Relaxed structures from a DFT study of a Ge dangling bond (backed by two Si and one Ge) near the interface of SiO2 on relaxed Si0.5Ge0.5(001)

They can include metastable forms and reference structures, such as a clean host or a free molecule. Learned potentials proposed many of the starting structures, and made any amorphous part.

A reaction's end (Ge47H6O73Si89), relaxed in HSE06:
215
Lattice="11.1006 0 0 0 11.1006 0 0.0499 0.6202 30.3851" pbc="T T T"
O 10.415 5.568 0.146
O 10.946 0.361 0.347
O 5.372 9.182 0.421
Ge 6.643 1.158 0.529
Ge 1.681 7.323 0.5
O 3.54 10.956 0.462
Si 4.699 4.792 0.724
Si 0.96 1.47 0.796
Si 6.618 6.301 0.762
Si 9.929 10.27 0.826
Si 9.52 4.459 0.923
Si 5.852 8.305 1.723
Si 2.709 0.329 1.826
Ge 5.63 2.931 1.923
Si 2.853 5.745 1.894
Ge 0.108 8.568 1.946
Si 8.231 0.163 2.055
Ge 10.985 3.044 2.108
Si 8.194 5.651 2.344
Ge 4.232 7.193 3.237
Ge 4.122 1.598 3.295
Si 1.46 4.387 3.317
Si 6.979 9.744 3.308
Si 1.534 9.908 3.308
Ge 9.729 7.184 3.364
Ge 9.597 1.58 3.458
Si 6.931 4.167 3.559
Ge 5.529 11.186 4.642
Ge 0.035 0.134 4.697
Si 2.787 3.001 4.715
Ge 0.033 5.722 4.723
Ge 5.508 5.684 4.738
Si 2.859 8.545 4.703
Si 8.368 8.533 4.774
Si 8.326 2.924 4.93
Ge 1.43 1.572 6.096
Si 4.11 4.344 6.144
Ge 1.461 7.136 6.095
Ge 6.991 7.083 6.108
Si 4.159 9.892 6.12
Si 9.725 9.896 6.134
Ge 6.929 1.462 6.155
Si 9.732 4.356 6.158
Ge 0.038 2.979 7.516
Ge 5.545 2.96 7.503
Si 2.763 5.704 7.514
Si 8.344 5.694 7.518
Ge 0.037 8.533 7.512
Ge 5.582 8.531 7.487
Si 8.345 11.214 7.527
Si 2.788 11.251 7.491
Ge 4.129 1.56 8.906
Ge 9.707 1.554 8.886
Si 1.425 4.343 8.909
Si 6.984 4.319 8.888
Ge 4.15 7.118 8.87
Ge 9.696 7.115 8.899
Si 1.445 9.897 8.902
Si 6.981 9.874 8.903
Si 2.788 2.993 10.283
Si 8.355 2.966 10.267
Ge 5.558 5.696 10.256
Ge 11.094 5.677 10.287
Si 2.802 8.521 10.274
Si 8.318 8.521 10.277
Ge 0.03 11.256 10.294
Ge 5.576 11.254 10.284
Si 9.68 9.882 11.631
Ge 1.444 1.6 11.694
Ge 7.002 1.585 11.68
Si 9.686 4.311 11.68
Si 4.144 4.355 11.657
Ge 1.435 7.084 11.653
Ge 6.956 7.108 11.671
Si 4.165 9.881 11.654
Ge 5.599 3.062 13.039
Si 8.303 5.667 13.029
Ge 11.068 8.49 12.976
Si 8.365 11.245 13.043
Si 2.835 11.26 13.021
Ge 0.021 3.011 13.109
Si 2.775 5.666 13.072
Ge 5.527 8.51 13.08
Si 1.385 9.883 14.265
Ge 4.254 1.589 14.392
Ge 9.703 7.014 14.392
Si 7.028 9.847 14.399
Ge 9.69 1.58 14.466
Si 1.446 4.343 14.545
Si 6.92 4.452 14.513
Ge 4.059 7.108 14.48
Si 2.609 8.54 15.745
Si 2.812 2.874 15.849
Si 8.307 3.036 15.798
Si 8.382 8.463 15.753
Ge 0.066 11.218 15.755
Ge 5.72 11.263 15.781
Ge 0.042 5.758 15.946
Ge 5.503 5.856 15.973
Ge 3.733 10.315 16.812
Si 1.99 0.881 16.936
Si 10.169 9.419 16.953
Si 0.809 7.77 17.09
Si 7.131 1.56 17.159
Si 4.214 4.214 17.214
Ge 9.811 4.168 17.305
Si 6.956 7.336 17.27
H 10.802 3.098 17.79
O 4.015 7.417 18.035
O 8.341 0.93 18.103
O 7.621 6.202 18.223
H 3.585 6.612 18.348
O 6.538 8.549 18.307
H 3.941 10.027 18.298
Si 5.481 2.622 18.395
O 3.22 4.907 18.397
O 9.76 9.85 18.496
O 1.798 0.762 18.596
O 1.032 7.62 18.74
H 3.852 8.088 18.7
O 4.267 1.598 18.8
Si 8.782 5.451 19.049
Si 8.908 11.015 19.223
Si 2.851 1.516 19.564
O 0.85 5.162 19.562
O 9.813 6.583 19.608
Si 2.305 4.5 19.679
O 2.137 2.933 19.788
O 6.139 3.098 19.796
Si 0.307 6.664 19.827
Si 6.605 9.107 19.817
O 7.604 10.366 19.939
O 9.876 0.671 20.301
O 8.09 4.744 20.34
O 5.115 9.557 20.324
Si 6.662 4.182 20.851
O 5.54 5.344 20.929
O 7.102 7.963 20.869
O 3.185 0.914 21.008
O 2.956 5 21.056
O 3.902 7.396 21.133
O 0.65 7.132 21.33
Si 4.181 5.873 21.596
Si 4.349 8.88 21.592
Si 10.433 11.401 21.782
O 9.913 9.897 22.02
O 0.934 11.374 22.034
O 3.051 9.689 22.076
Si 2.528 11.218 22.236
O 6.831 3.437 22.26
Si 6.868 7.932 22.472
O 5.462 8.704 22.77
O 9.799 1.292 22.874
Si 0.53 6.897 22.92
O 6.841 6.423 23.024
O 4.187 5.761 23.206
O 10.981 5.468 23.282
O 8.037 8.641 23.274
Si 9.553 9.109 23.367
O 1.961 7.032 23.636
O 10.648 7.973 23.581
O 3.063 0.647 23.664
Si 6.526 3.025 23.786
O 5.134 2.234 23.918
Si 9.256 1.97 24.229
O 9.746 3.479 24.217
O 7.647 1.971 24.264
Si 3.193 6.307 24.366
Si 10.075 4.998 24.534
Si 7.132 5.899 24.532
Si 4.018 1.404 24.733
O 6.544 4.393 24.668
O 8.729 5.867 24.707
O 9.562 10.032 24.653
O 2.736 5.051 25.25
O 3.928 7.389 25.304
O 3.111 2.478 25.514
O 9.791 1.271 25.585
O 6.493 6.952 25.588
O 4.678 11.513 25.843
O 10.876 5.116 25.92
Si 10.135 10.827 25.891
O 0.636 10.626 26.022
Si 3.154 3.888 26.275
Si 5.172 7.563 26.322
O 5.243 9.121 26.76
O 4.588 4.174 26.955
Si 4.487 10.516 27.118
O 9.455 10.248 27.241
O 2.896 10.28 27.304
Si 1.425 10.896 27.412
O 2.133 3.847 27.496
Si 10.601 5.031 27.501
O 1.356 1.374 27.679
O 4.957 6.683 27.661
O 9.099 5.538 27.841
O 10.792 3.504 28.046
Si 5.147 5.139 28.119
O 0.564 6.025 28.219
Si 1.161 2.847 28.277
O 6.693 4.702 28.276
O 5.002 11.124 28.546
Si 10.149 9.691 28.59
O 0.61 10.159 28.597
O 10.206 8.095 28.735
Si 7.966 5.387 28.981
Si 0.153 7.042 29.412
O 4.402 4.985 29.545
H 7.414 2.293 29.675
O 7.436 6.782 29.657
O 1.562 2.82 29.831
O 9.327 10.305 29.83
O 8.577 4.435 30.158
Si 5.048 11.253 30.186
H 2.763 8.937 30.358

A reaction's end (Ge47H6O73Si89), relaxed in HSE06:
215
Lattice="11.1006 0 0 0 11.1006 0 0.0499 0.6202 30.3851" pbc="T T T"
O 10.416 5.577 0.148
O 10.952 0.378 0.345
O 5.371 9.189 0.424
Ge 6.642 1.166 0.531
Ge 1.681 7.33 0.501
O 3.541 10.964 0.459
Si 4.699 4.799 0.722
Si 0.965 1.486 0.8
Si 6.619 6.306 0.759
Si 9.932 10.286 0.817
Si 9.521 4.467 0.922
Si 5.851 8.309 1.722
Si 2.709 0.334 1.823
Ge 5.627 2.937 1.923
Si 2.85 5.749 1.892
Ge 0.103 8.577 1.94
Si 8.231 0.168 2.052
Ge 10.98 3.051 2.113
Si 8.191 5.655 2.343
Ge 4.228 7.196 3.235
Ge 4.119 1.602 3.296
Si 1.457 4.393 3.317
Si 6.977 9.749 3.305
Si 1.529 9.913 3.304
Ge 9.724 7.19 3.36
Ge 9.591 1.585 3.458
Si 6.926 4.171 3.558
Ge 5.524 11.186 4.641
Ge 0.028 0.135 4.694
Si 2.779 3.002 4.714
Ge 0.026 5.725 4.721
Ge 5.5 5.686 4.737
Si 2.85 8.545 4.698
Si 8.361 8.534 4.773
Si 8.318 2.925 4.928
Ge 1.42 1.573 6.093
Si 4.102 4.345 6.143
Ge 1.453 7.137 6.092
Ge 6.981 7.084 6.106
Si 4.148 9.89 6.116
Si 9.717 9.898 6.131
Ge 6.92 1.463 6.153
Si 9.723 4.357 6.154
Ge 0.025 2.977 7.513
Ge 5.533 2.958 7.501
Si 2.751 5.702 7.512
Si 8.332 5.691 7.515
Ge 0.026 8.531 7.507
Ge 5.566 8.527 7.487
Si 2.774 11.247 7.486
Si 8.334 11.213 7.525
Ge 4.116 1.553 8.897
Ge 9.693 1.553 8.887
Si 1.413 4.339 8.905
Si 6.971 4.316 8.886
Ge 4.134 7.112 8.875
Ge 9.683 7.112 8.891
Si 1.43 9.895 8.9
Si 6.966 9.873 8.896
Si 2.773 2.981 10.275
Si 8.338 2.962 10.267
Ge 5.539 5.682 10.26
Ge 11.079 5.674 10.28
Si 2.785 8.521 10.276
Si 8.298 8.514 10.265
Ge 11.111 11.247 10.294
Ge 5.561 11.251 10.279
Ge 1.413 7.082 11.649
Si 9.647 9.874 11.624
Ge 1.431 1.589 11.689
Ge 6.98 1.582 11.68
Si 4.129 4.328 11.658
Si 9.672 4.31 11.673
Ge 6.936 7.105 11.663
Si 4.154 9.879 11.653
Si 8.28 5.664 13.018
Ge 11.027 8.477 12.968
Si 8.327 11.231 13.041
Si 2.83 11.26 13.022
Ge 5.576 3.039 13.063
Ge 11.104 2.999 13.093
Si 2.755 5.649 13.051
Ge 5.519 8.509 13.08
Si 1.351 9.888 14.229
Ge 4.24 1.563 14.44
Ge 9.659 1.57 14.437
Ge 9.656 7.011 14.397
Si 6.992 9.85 14.428
Si 1.427 4.333 14.521
Si 6.909 4.453 14.513
Ge 4.057 7.077 14.452
Si 2.553 8.488 15.662
Ge 0.046 11.225 15.722
Si 2.805 2.908 15.848
Si 8.288 3.018 15.78
Si 8.353 8.473 15.778
Ge 11.102 5.721 15.91
Ge 5.685 11.223 15.872
Ge 5.499 5.855 15.979
Ge 3.612 10.266 16.811
Si 1.938 0.942 16.907
Si 10.185 9.414 16.926
Si 0.78 7.707 17.044
Si 7.138 1.565 17.182
Si 4.206 4.251 17.237
Ge 9.802 4.127 17.282
Si 6.938 7.344 17.312
H 10.804 3.061 17.747
O 8.375 0.955 18.104
O 7.642 6.188 18.202
Si 5.457 2.602 18.409
O 3.265 5.063 18.353
O 6.405 8.466 18.395
O 3.581 9.755 18.53
O 9.832 9.881 18.464
O 1.742 0.897 18.558
H 3.054 8.959 18.634
O 4.309 1.472 18.728
O 1.045 7.525 18.68
Si 8.78 5.403 19.028
Si 8.964 11.024 19.204
Si 2.899 1.499 19.523
O 0.872 5.087 19.529
Si 2.394 4.573 19.631
O 9.828 6.514 19.592
O 2.396 3 19.743
O 6.038 3.072 19.847
Si 0.325 6.586 19.794
H 1.116 10.012 19.778
Si 6.614 9.116 19.871
O 7.677 10.323 19.875
O 9.915 0.68 20.295
O 8.068 4.673 20.29
H 1.103 9.497 20.31
O 5.257 9.712 20.521
Si 6.634 4.172 20.852
O 5.564 5.379 20.913
O 7.131 7.972 20.915
O 3.142 0.897 20.98
O 2.961 5.128 21.024
O 3.985 7.483 21.1
O 0.667 7.078 21.29
Si 4.214 5.955 21.567
Si 4.402 8.943 21.659
Si 10.441 11.415 21.794
O 9.916 9.908 22.008
O 0.927 11.415 22.126
O 3.082 9.715 22.151
O 6.824 3.462 22.276
Si 2.529 11.239 22.251
Si 6.887 7.938 22.517
O 9.755 1.303 22.858
Si 0.548 6.872 22.888
O 5.473 8.668 22.864
O 6.894 6.418 23.04
O 4.217 5.812 23.178
O 10.998 5.452 23.283
O 8.054 8.663 23.314
Si 9.578 9.109 23.355
O 10.659 7.955 23.523
O 1.972 7.029 23.611
O 3.079 0.7 23.66
Si 6.528 3.05 23.804
O 5.129 2.283 23.949
Si 9.244 1.977 24.225
O 9.736 3.486 24.219
O 7.636 1.981 24.276
Si 3.214 6.319 24.345
Si 10.092 4.997 24.54
Si 7.164 5.911 24.555
O 9.648 10.022 24.643
Si 4.022 1.43 24.748
O 6.57 4.409 24.697
O 8.76 5.882 24.742
O 2.763 5.05 25.217
O 3.931 7.392 25.309
O 3.104 2.48 25.549
O 9.792 1.274 25.574
O 6.508 6.967 25.598
O 4.685 11.527 25.846
O 10.901 5.101 25.925
Si 10.168 10.84 25.885
O 0.67 10.672 26.037
Si 3.158 3.907 26.274
Si 5.179 7.575 26.321
O 5.251 9.133 26.759
O 4.591 4.191 26.954
Si 4.501 10.528 27.121
O 9.478 10.255 27.228
O 2.913 10.294 27.328
Si 1.448 10.921 27.434
O 2.135 3.883 27.498
Si 10.612 5.036 27.504
O 1.39 1.395 27.721
O 4.965 6.699 27.664
O 9.108 5.544 27.841
O 10.803 3.515 28.065
Si 5.152 5.154 28.117
O 0.566 6.041 28.22
Si 1.181 2.875 28.293
O 6.697 4.712 28.276
O 5.022 11.136 28.548
Si 10.159 9.706 28.585
O 0.62 10.172 28.605
O 10.209 8.111 28.742
Si 7.972 5.395 28.978
Si 0.154 7.053 29.413
O 4.406 4.995 29.543
H 7.413 2.305 29.679
O 7.442 6.789 29.658
O 9.331 10.327 29.818
O 1.575 2.858 29.85
O 8.58 4.442 30.157
Si 5.052 11.261 30.187
H 2.765 8.945 30.364
